Relaxed structures from a DFT study of Mo(PF3)3 adsorbed on Mo/Si-terminated tetragonal MoSi2(110)

They can include metastable forms and reference structures, such as a clean host or a free molecule. Learned potentials proposed many of the starting structures, and made any amorphous part.

A slab (F9Mo37P3Si72), relaxed in rev-vdW-DF2 with the first 54 atoms held:
121
Lattice="13.6297 0 0 -6.8034 11.8102 0 0 0 25" pbc="T T F"
Si 3.422 0.648 6
Si 7.966 0.648 6
Si 12.509 0.648 6
Mo 1.138 1.968 6
Mo 5.681 1.968 6
Mo 10.224 1.968 6
Si -1.147 3.289 6
Si 3.396 3.289 6
Si 7.94 3.289 6
Si 1.154 4.585 6
Si 5.698 4.585 6
Si 10.241 4.585 6
Mo -1.13 5.905 6
Mo 3.413 5.905 6
Mo 7.956 5.905 6
Si -3.415 7.226 6
Si 1.129 7.226 6
Si 5.672 7.226 6
Si -1.113 8.521 6
Si 3.43 8.521 6
Si 7.973 8.521 6
Mo -3.398 9.842 6
Mo 1.145 9.842 6
Mo 5.689 9.842 6
Si -5.683 11.162 6
Si -1.139 11.162 6
Si 3.404 11.162 6
Mo 0 0 8.274
Mo 4.543 0 8.274
Mo 9.086 0 8.274
Si 2.259 1.321 8.274
Si 6.802 1.321 8.274
Si 11.345 1.321 8.274
Si 0.017 2.616 8.274
Si 4.56 2.616 8.274
Si 9.103 2.616 8.274
Mo -2.268 3.937 8.274
Mo 2.275 3.937 8.274
Mo 6.819 3.937 8.274
Si -0.009 5.257 8.274
Si 4.534 5.257 8.274
Si 9.077 5.257 8.274
Si -2.251 6.553 8.274
Si 2.292 6.553 8.274
Si 6.835 6.553 8.274
Mo -4.536 7.873 8.274
Mo 0.008 7.873 8.274
Mo 4.551 7.873 8.274
Si -2.277 9.194 8.274
Si 2.266 9.194 8.274
Si 6.809 9.194 8.274
Si -4.519 10.49 8.274
Si 0.024 10.49 8.274
Si 4.568 10.49 8.274
Mo 1.138 1.971 10.543
Mo 5.685 1.969 10.513
Mo 10.227 1.971 10.514
Mo -1.122 5.923 10.549
Mo 3.415 5.903 10.515
Mo 7.957 5.902 10.514
Si -1.127 8.54 10.545
Mo -3.401 9.841 10.514
Mo 1.138 9.838 10.533
Mo 5.695 9.841 10.524
Si 3.429 0.645 10.556
Si 12.51 0.632 10.57
Si 7.966 0.651 10.565
Si -1.147 3.292 10.588
Si 3.408 3.29 10.553
Si 7.941 3.288 10.568
Si 1.159 4.585 10.579
Si 5.7 4.586 10.57
Si 10.243 4.587 10.576
Si -3.418 7.226 10.572
Si 1.15 7.228 10.551
Si 5.672 7.224 10.563
Si 3.431 8.525 10.565
Si 7.97 8.518 10.566
Si -5.676 11.153 10.574
Si -1.138 11.163 10.574
Si 3.404 11.16 10.567
Mo 4.542 0.008 12.717
Mo 9.087 0.01 12.712
Mo 6.824 3.937 12.717
Mo 4.537 7.857 12.708
Mo 9.084 7.86 12.716
Mo 6.828 11.765 12.748
Si 2.291 1.304 12.79
Si 6.775 1.331 12.819
Si 11.292 1.317 12.792
Si -0.072 2.461 12.84
Si 4.586 2.617 12.816
Si 9.131 2.629 12.823
Mo -2.254 3.936 12.754
Mo 2.266 3.922 12.769
Si 4.506 5.254 12.819
Si 9.047 5.256 12.821
Si -0.063 5.388 12.797
Si 6.852 6.542 12.819
Si 2.335 6.571 12.846
Mo 0.019 7.913 12.778
Si -2.319 9.217 12.837
Si 2.26 9.233 12.835
Si 6.763 9.159 12.834
Si -4.494 10.459 12.835
Si 4.585 10.46 12.828
Si -2.292 6.56 12.863
Si 0.052 10.516 12.852
Mo 0.548 3.897 14.675
P -0.008 7.675 15.091
F -0.059 0.586 15.261
P -0.406 2.119 15.809
F 0.163 6.18 15.786
F 11.656 1.825 15.89
F 3.788 4.351 15.93
F 3.099 2.061 16.044
P 2.44 3.506 16.012
F -1.27 8.061 15.976
F 1.083 8.345 16.032
F -0.066 1.742 17.315
F 2.278 3.666 17.588

A slab (F9Mo37P3Si72), relaxed in rev-vdW-DF2 with the first 54 atoms held:
121
Lattice="13.6297 0 0 -6.8034 11.8102 0 0 0 25" pbc="T T F"
Si 3.422 0.648 6
Si 7.966 0.648 6
Si 12.509 0.648 6
Mo 1.138 1.968 6
Mo 5.681 1.968 6
Mo 10.224 1.968 6
Si -1.147 3.289 6
Si 3.396 3.289 6
Si 7.94 3.289 6
Si 1.154 4.585 6
Si 5.698 4.585 6
Si 10.241 4.585 6
Mo -1.13 5.905 6
Mo 3.413 5.905 6
Mo 7.956 5.905 6
Si -3.415 7.226 6
Si 1.129 7.226 6
Si 5.672 7.226 6
Si -1.113 8.521 6
Si 3.43 8.521 6
Si 7.973 8.521 6
Mo -3.398 9.842 6
Mo 1.145 9.842 6
Mo 5.689 9.842 6
Si -5.683 11.162 6
Si -1.139 11.162 6
Si 3.404 11.162 6
Mo 0 0 8.274
Mo 4.543 0 8.274
Mo 9.086 0 8.274
Si 2.259 1.321 8.274
Si 6.802 1.321 8.274
Si 11.345 1.321 8.274
Si 0.017 2.616 8.274
Si 4.56 2.616 8.274
Si 9.103 2.616 8.274
Mo -2.268 3.937 8.274
Mo 2.275 3.937 8.274
Mo 6.819 3.937 8.274
Si -0.009 5.257 8.274
Si 4.534 5.257 8.274
Si 9.077 5.257 8.274
Si -2.251 6.553 8.274
Si 2.292 6.553 8.274
Si 6.835 6.553 8.274
Mo -4.536 7.873 8.274
Mo 0.008 7.873 8.274
Mo 4.551 7.873 8.274
Si -2.277 9.194 8.274
Si 2.266 9.194 8.274
Si 6.809 9.194 8.274
Si -4.519 10.49 8.274
Si 0.024 10.49 8.274
Si 4.568 10.49 8.274
Mo 1.134 1.971 10.546
Mo 10.226 1.966 10.518
Si 1.161 4.595 10.547
Mo -1.128 5.909 10.513
Mo 3.416 5.916 10.507
Mo 7.97 5.91 10.508
Mo -3.397 9.841 10.515
Mo 1.142 9.843 10.518
Mo 5.681 9.838 10.516
Si 12.496 0.646 10.569
Si 3.436 0.653 10.57
Si 7.959 0.653 10.576
Mo 5.673 1.971 10.554
Si -1.138 3.287 10.574
Si 3.411 3.293 10.609
Si 7.949 3.292 10.566
Si 5.706 4.589 10.559
Si 10.252 4.578 10.572
Si -3.406 7.222 10.561
Si 1.133 7.228 10.571
Si 5.679 7.223 10.556
Si -1.113 8.521 10.566
Si 3.426 8.522 10.558
Si 7.972 8.512 10.562
Si -5.701 11.142 10.557
Si -1.145 11.165 10.588
Si 3.396 11.163 10.567
Si 2.164 1.076 12.724
Mo -2.229 3.934 12.724
Mo 6.858 3.965 12.707
Mo -4.524 7.855 12.708
Mo 0.009 7.879 12.718
Mo 4.548 7.858 12.701
Mo 2.27 11.801 12.722
Mo 6.766 11.75 12.734
Si 11.321 1.329 12.827
Si 9.138 2.6 12.832
Mo 2.314 3.973 12.767
Si 0.009 5.279 12.795
Si 4.563 5.291 12.794
Si 9.099 5.257 12.815
Si -2.223 6.535 12.815
Si 2.319 6.536 12.819
Si 6.874 6.544 12.813
Si -2.277 9.21 12.822
Si 2.248 9.201 12.816
Si 6.777 9.167 12.807
Si -4.518 10.393 12.799
Si 4.538 10.434 12.811
Si 0.03 10.479 12.816
Mo -2.316 11.797 12.775
Si 6.783 1.344 12.862
Si 0.089 2.595 12.899
Si 4.694 2.688 13.034
Mo 2.834 2.265 14.736
F 0.25 0.065 15.176
P 1.669 0.617 15.857
F 5.567 0.614 16.034
F 0.557 4.541 15.972
P 4.666 1.924 16.142
P 2.049 3.997 16.091
F -4.55 10.961 16.069
F 5.871 2.966 16.181
F 2.782 5.409 16.158
F 1.039 0.766 17.302
F 4.441 1.861 17.71
F 2.016 3.773 17.664

A slab (F9Mo37P3Si72), relaxed in rev-vdW-DF2 with the first 54 atoms held:
121
Lattice="13.6297 0 0 -6.8034 11.8102 0 0 0 25" pbc="T T F"
Si 3.422 0.648 6
Si 7.966 0.648 6
Si 12.509 0.648 6
Mo 1.138 1.968 6
Mo 5.681 1.968 6
Mo 10.224 1.968 6
Si -1.147 3.289 6
Si 3.396 3.289 6
Si 7.94 3.289 6
Si 1.154 4.585 6
Si 5.698 4.585 6
Si 10.241 4.585 6
Mo -1.13 5.905 6
Mo 3.413 5.905 6
Mo 7.956 5.905 6
Si -3.415 7.226 6
Si 1.129 7.226 6
Si 5.672 7.226 6
Si -1.113 8.521 6
Si 3.43 8.521 6
Si 7.973 8.521 6
Mo -3.398 9.842 6
Mo 1.145 9.842 6
Mo 5.689 9.842 6
Si -5.683 11.162 6
Si -1.139 11.162 6
Si 3.404 11.162 6
Mo 0 0 8.274
Mo 4.543 0 8.274
Mo 9.086 0 8.274
Si 2.259 1.321 8.274
Si 6.802 1.321 8.274
Si 11.345 1.321 8.274
Si 0.017 2.616 8.274
Si 4.56 2.616 8.274
Si 9.103 2.616 8.274
Mo -2.268 3.937 8.274
Mo 2.275 3.937 8.274
Mo 6.819 3.937 8.274
Si -0.009 5.257 8.274
Si 4.534 5.257 8.274
Si 9.077 5.257 8.274
Si -2.251 6.553 8.274
Si 2.292 6.553 8.274
Si 6.835 6.553 8.274
Mo -4.536 7.873 8.274
Mo 0.008 7.873 8.274
Mo 4.551 7.873 8.274
Si -2.277 9.194 8.274
Si 2.266 9.194 8.274
Si 6.809 9.194 8.274
Si -4.519 10.49 8.274
Si 0.024 10.49 8.274
Si 4.568 10.49 8.274
Si 7.96 0.637 10.547
Mo 1.14 1.968 10.515
Mo 5.678 1.964 10.513
Mo 10.22 1.97 10.546
Mo -1.13 5.913 10.516
Mo 3.416 5.891 10.508
Mo 7.959 5.904 10.518
Mo -3.401 9.844 10.518
Mo 1.137 9.833 10.507
Si 3.423 0.647 10.566
Si 12.511 0.633 10.57
Si -1.138 3.315 10.557
Si 3.404 3.283 10.561
Si 7.946 3.281 10.574
Si 1.163 4.59 10.562
Si 5.709 4.578 10.572
Si 10.236 4.596 10.569
Si -3.419 7.232 10.567
Si 1.134 7.221 10.556
Si 5.673 7.216 10.566
Si -1.116 8.525 10.558
Si 3.43 8.512 10.559
Si 7.966 8.525 10.576
Mo 5.683 9.847 10.554
Si 3.408 11.147 10.609
Si -5.688 11.166 10.588
Si -1.139 11.158 10.571
Si 11.51 1.524 12.724
Mo 2.297 3.935 12.708
Mo 6.84 3.904 12.724
Mo -2.246 4.019 12.734
Mo 4.546 7.825 12.706
Mo -4.534 7.889 12.722
Mo 0.02 7.883 12.701
Mo -2.265 11.806 12.718
Mo -0.017 0.055 12.775
Si 2.245 1.313 12.822
Si 6.792 1.293 12.795
Si 4.59 2.601 12.815
Si 0.102 2.663 12.799
Si 4.545 5.239 12.815
Si -0.002 5.299 12.807
Si 9.058 5.274 12.827
Si 2.32 6.524 12.813
Si 6.867 6.531 12.833
Si -2.218 6.606 12.811
Si -2.292 9.207 12.816
Si 2.251 9.151 12.794
Si -4.506 10.49 12.816
Si 0.052 10.474 12.819
Mo 2.27 11.759 12.767
Si 9.157 2.565 12.898
Si 6.779 9.198 12.861
Si 4.572 10.337 13.034
Mo 10.814 0.353 14.737
F 11.432 3.689 15.174
P 11.663 2.184 15.856
F 7.717 1.214 15.976
F 6.81 10.628 16.032
P 8.92 0.178 16.091
F -0.403 2.409 16.064
P 5.224 10.749 16.142
F 4.93 9.184 16.183
F 1.243 10.66 16.152
F 11.223 2.656 17.301
F 9.1 0.309 17.665
F 5.168 10.977 17.71

A slab (F9Mo37P3Si72), relaxed in rev-vdW-DF2 with the first 54 atoms held:
121
Lattice="13.6297 0 0 -6.8034 11.8102 0 0 0 25" pbc="T T F"
Si 3.422 0.648 6
Si 7.966 0.648 6
Si 12.509 0.648 6
Mo 1.138 1.968 6
Mo 5.681 1.968 6
Mo 10.224 1.968 6
Si -1.147 3.289 6
Si 3.396 3.289 6
Si 7.94 3.289 6
Si 1.154 4.585 6
Si 5.698 4.585 6
Si 10.241 4.585 6
Mo -1.13 5.905 6
Mo 3.413 5.905 6
Mo 7.956 5.905 6
Si -3.415 7.226 6
Si 1.129 7.226 6
Si 5.672 7.226 6
Si -1.113 8.521 6
Si 3.43 8.521 6
Si 7.973 8.521 6
Mo -3.398 9.842 6
Mo 1.145 9.842 6
Mo 5.689 9.842 6
Si -5.683 11.162 6
Si -1.139 11.162 6
Si 3.404 11.162 6
Mo 0 0 8.274
Mo 4.543 0 8.274
Mo 9.086 0 8.274
Si 2.259 1.321 8.274
Si 6.802 1.321 8.274
Si 11.345 1.321 8.274
Si 0.017 2.616 8.274
Si 4.56 2.616 8.274
Si 9.103 2.616 8.274
Mo -2.268 3.937 8.274
Mo 2.275 3.937 8.274
Mo 6.819 3.937 8.274
Si -0.009 5.257 8.274
Si 4.534 5.257 8.274
Si 9.077 5.257 8.274
Si -2.251 6.553 8.274
Si 2.292 6.553 8.274
Si 6.835 6.553 8.274
Mo -4.536 7.873 8.274
Mo 0.008 7.873 8.274
Mo 4.551 7.873 8.274
Si -2.277 9.194 8.274
Si 2.266 9.194 8.274
Si 6.809 9.194 8.274
Si -4.519 10.49 8.274
Si 0.024 10.49 8.274
Si 4.568 10.49 8.274
Mo 1.141 1.967 10.518
Mo 5.68 1.97 10.515
Mo 10.231 1.972 10.516
Mo -1.133 5.894 10.507
Mo 3.411 5.901 10.513
Mo 7.942 5.901 10.508
Si 1.122 7.215 10.547
Mo 1.148 9.839 10.546
Mo 5.686 9.844 10.518
Si 3.428 0.645 10.588
Si 12.516 0.647 10.567
Si 7.984 0.669 10.557
Si -1.143 3.289 10.558
Si 3.396 3.289 10.566
Si 7.941 3.299 10.562
Si 1.15 4.583 10.571
Si 5.689 4.588 10.561
Si 10.234 4.587 10.556
Si -3.423 7.221 10.559
Si 5.66 7.232 10.572
Si -1.128 8.517 10.609
Si 3.42 8.523 10.574
Si 7.964 8.518 10.566
Mo -3.39 9.839 10.554
Si -5.676 11.157 10.576
Si -1.153 11.157 10.57
Si 3.417 11.164 10.569
Mo 0.013 0.009 12.722
Mo 9.147 0.06 12.734
Mo 2.274 3.931 12.718
Mo -2.265 3.952 12.701
Mo 6.807 3.955 12.708
Mo 9.054 7.845 12.706
Mo 4.512 7.876 12.724
Si 0.119 10.735 12.724
Mo 4.599 0.013 12.775
Si 2.252 1.332 12.816
Si 6.801 1.418 12.799
Si 11.375 1.376 12.811
Si 0.035 2.61 12.816
Si 4.56 2.601 12.822
Si 9.136 2.643 12.807
Si -0.036 5.274 12.819
Si 4.506 5.275 12.815
Si 9.038 5.266 12.813
Si -2.281 6.519 12.794
Si 2.274 6.531 12.795
Si 6.814 6.553 12.815
Mo -0.031 7.837 12.767
Si 6.774 9.21 12.832
Si 4.592 10.481 12.827
Si 2.194 9.215 12.899
Si -4.5 10.466 12.861
Si -2.411 9.121 13.034
Mo -0.549 9.547 14.737
F 2.036 11.745 15.173
P 0.617 11.195 15.856
F 1.734 7.284 15.978
F -3.269 11.219 16.028
F 6.837 0.852 16.066
P 0.238 7.816 16.093
P -2.379 9.901 16.141
F -0.484 6.399 16.154
F -3.594 8.87 16.183
F 1.247 11.047 17.301
F 0.261 8.038 17.666
F -2.154 9.967 17.709

A slab (F9Mo37P3Si72), relaxed in rev-vdW-DF2 with the first 54 atoms held:
121
Lattice="13.6297 0 0 -6.8034 11.8102 0 0 0 25" pbc="T T F"
Si 3.422 0.648 6
Si 7.966 0.648 6
Si 12.509 0.648 6
Mo 1.138 1.968 6
Mo 5.681 1.968 6
Mo 10.224 1.968 6
Si -1.147 3.289 6
Si 3.396 3.289 6
Si 7.94 3.289 6
Si 1.154 4.585 6
Si 5.698 4.585 6
Si 10.241 4.585 6
Mo -1.13 5.905 6
Mo 3.413 5.905 6
Mo 7.956 5.905 6
Si -3.415 7.226 6
Si 1.129 7.226 6
Si 5.672 7.226 6
Si -1.113 8.521 6
Si 3.43 8.521 6
Si 7.973 8.521 6
Mo -3.398 9.842 6
Mo 1.145 9.842 6
Mo 5.689 9.842 6
Si -5.683 11.162 6
Si -1.139 11.162 6
Si 3.404 11.162 6
Mo 0 0 8.274
Mo 4.543 0 8.274
Mo 9.086 0 8.274
Si 2.259 1.321 8.274
Si 6.802 1.321 8.274
Si 11.345 1.321 8.274
Si 0.017 2.616 8.274
Si 4.56 2.616 8.274
Si 9.103 2.616 8.274
Mo -2.268 3.937 8.274
Mo 2.275 3.937 8.274
Mo 6.819 3.937 8.274
Si -0.009 5.257 8.274
Si 4.534 5.257 8.274
Si 9.077 5.257 8.274
Si -2.251 6.553 8.274
Si 2.292 6.553 8.274
Si 6.835 6.553 8.274
Mo -4.536 7.873 8.274
Mo 0.008 7.873 8.274
Mo 4.551 7.873 8.274
Si -2.277 9.194 8.274
Si 2.266 9.194 8.274
Si 6.809 9.194 8.274
Si -4.519 10.49 8.274
Si 0.024 10.49 8.274
Si 4.568 10.49 8.274
Si 7.946 0.668 10.537
Mo 1.141 1.95 10.501
Mo 5.678 1.968 10.508
Mo 10.217 1.966 10.529
Mo -1.136 5.899 10.512
Mo 7.958 5.905 10.512
Si -1.117 8.513 10.54
Si 3.424 8.506 10.544
Mo -3.393 9.835 10.517
Mo 5.69 9.828 10.536
Mo 1.14 9.861 10.542
Si 3.43 11.177 10.545
Si 3.429 0.641 10.567
Si 12.516 0.653 10.566
Si -1.142 3.28 10.555
Si 3.395 3.279 10.566
Si 7.937 3.292 10.569
Si 1.157 4.574 10.567
Si 5.69 4.587 10.571
Si 10.238 4.589 10.559
Mo 3.422 5.916 10.573
Si -3.408 7.219 10.578
Si 1.136 7.208 10.624
Si 5.679 7.222 10.579
Si 7.978 8.519 10.57
Si -5.673 11.154 10.559
Si -1.137 11.159 10.569
Mo -2.262 3.94 12.698
Mo 2.261 3.87 12.715
Mo 6.814 3.944 12.712
Mo -4.534 7.868 12.717
Si 2.404 9.393 12.688
Mo -6.787 11.807 12.703
Mo -2.242 11.786 12.716
Mo 9.096 0.071 12.764
Si 2.256 1.289 12.812
Si 6.77 1.351 12.82
Si 11.354 1.367 12.827
Si 0.04 2.581 12.805
Si 4.578 2.586 12.817
Si 9.128 2.664 12.835
Si -0.052 5.209 12.797
Si 9.068 5.271 12.817
Si -2.201 6.542 12.846
Si 6.879 6.537 12.816
Mo 0.055 7.856 12.796
Mo 4.54 7.934 12.848
Si -2.281 9.165 12.82
Si 6.821 9.205 12.829
Si -4.482 10.473 12.816
Si 4.527 5.245 12.869
Si 0.045 10.482 12.881
Si 4.654 10.557 12.858
Si 2.276 6.31 13.157
Mo 1.777 8.152 14.594
P 4.813 7.903 15.15
P 2.274 11.744 15.081
F 2.314 10.261 15.821
F 5.95 7.037 15.856
F 7.856 0.456 15.955
F 10.222 0.541 15.998
P -0.115 7.902 16.002
F -1.306 8.953 16.019
F 5.062 9.222 16.001
F -0.986 6.578 16.062
F 3.619 7.341 16.133
F 0.188 7.951 17.57
